DFT results

LAK predicts that ZrSi4C5 (I-4) has a calculated energy gap of 2.48 eV.
r2SCAN meta-GGA gives HgTe (F-43m, no. 216) (ε_biax = +2.4% in the (001) plane, all other strains zero) a calculated energy gap of 0.00 eV. Experimentally, unstrained HgTe (zincblende, F-43m) has a band gap of 0.0 eV (298 K, zero-gap, direct).
LAK gives In3Ga2P2Sb3 (R3m, no. 160) (with the lattice vectors of In3Al2P2Sb3) a calculated energy gap of 0.00 eV.
HSE06 hybrid DFT gives ZnAl2Se4 (I-42m, no. 121) ((110) in-plane biaxial strain of -2%) a calculated energy gap of 2.90 eV. Experimentally, unstrained ZnAl2Se4 (I-4) has a band gap of 3.5 eV (single crystal, 298 K).